Simulation summary

* C8H18N2Te4 (C2/m), -0.75% biaxial strain in the (100) plane: revTPSS theoretical smallest direct gap 1.173 eV
* NbZr₂Se₃Te₂S (Cm): HSE06+D3(BJ) electronic density of states near the Fermi level (within about 0.2 eV) 0.216 states/eV per atom